Calculated properties

HfCp2NCl adsorbed on Hf/N-terminated HfN(100)
functional: rev-vdW-DF2
Hf–N bond distance in the adsorbate: 1.92 Å